Calculated properties

[r²SCAN+rVV10] Si(110), with one H on each top Si atom, reaction Si-H* + aniline → Si-NHPh* + H2, 1.25 nm² cell: H-H distance at the transition state (a bond that the reaction forms) = 1.01 Å, N-Si distance at the transition state (a bond that the reaction forms) = 1.96 Å, Si-H distance at the transition state (a bond that the reaction breaks) = 1.84 Å, N-H distance at the transition state (a bond that the reaction breaks) = 1.32 Å, lower bound on the transition state's imaginary frequency = 1420 cm-1